First-principles data

reaction MoCp(CO)* → Mo(Cp)* + CO* on Mo(110) by r²SCAN+rVV10//rev-vdW-DF2 (remark: this method puts whole depositions too far uphill; close to its periodic image, so may depend on the cell's size) -> reaction energy (each species adsorbed separately) 0.62 eV
the reaction C2H5* + O* → C2H4* + OH* on Ir(211) by rev-vdW-DF2 (remark: not checked against measurements) -> reaction energy (each species adsorbed separately) -0.42 eV
elementary step CH3NCH2* → CH2NCH2* + H* at the Al/Co-terminated (110) surface of CoAl by rev-vdW-DF2 (remark: not checked against measurements) -> reaction energy (each species adsorbed separately) -0.06 eV
bare Ru(0001), reaction SiH2(NEt2)2 → SiH(NEt2)2* + H* (SiH2(NEt2)2 = bis(diethylamino)silane) at a full inhibitor layer of (dimethylamino)trimethylsilane (bound by SiMe3(NMe2) → SiC5H14N* + ½ H2; 1.9 per nm²), 1.57 nm² cell by optB88-vdW//r²SCAN+rVV10 (remark: not checked against measurements; the inhibitors move aside, over an unknown barrier) -> reaction energy (from the separated reactants to the adsorbed products) -1.42 eV